Computed values

1. zinc-blende ZnSe in F-43m, Bi on Se's site: DD-RSH-CAM shortest Bi–Zn bond length, q = +3 2.75 Å, displacement of Bi from the lattice site in charge state +3 1.14 Å, shortest Bi–Zn bond length, q = +1 2.67 Å, displacement of Bi from the lattice site in charge state +1 0.07 Å, shortest Bi–Zn bond length, q = 0 2.60 Å, displacement of Bi from the lattice site in charge state 0 0.06 Å